Within r2SCAN+SOC, rhombohedral La2PtPd (R-3m) is found to have a density of states within about 0.2 eV of the Fermi energy of 0.503 states/eV per atom and a Fermi velocity averaged over the Fermi surface of 4.691 10⁵ m/s.
A free-standing 2D crystal of rhombohedral InVCGe (R3m) (layer count 2) was studied in DFT-LDA, where its density of states within about 0.2 eV of the Fermi energy equals 0.398 states/eV per atom.